Simulation summary

formula; space group; functional; result
WIrGa; F-43m; r²SCAN+D4; "mass density 14.50 g/cc; energy above the lowest-energy combination of other phases 127 meV atom⁻¹"
inverse perovskite Lu3InN; -; r2SCAN meta-GGA; "mass density 10.75 g/cc; energy above the lowest-energy combination of other phases -67 meV atom⁻¹; cohesive energy per atom 5.18 eV atom⁻¹; DOS at the Fermi level 0.37 per eV per atom"
CaNi3ZnIn; P-62m; r2SCAN meta-GGA; "mass density 6.85 g/cc; cohesive energy per atom 3.56 eV atom⁻¹; DOS at the Fermi level 0.483 per eV per atom"
Co3RhN; Pm-3m; r2SCAN meta-GGA; "mass density 9.16 g/cc; cohesive energy per atom 4.82 eV atom⁻¹; DOS at the Fermi level 0.95 per eV per atom"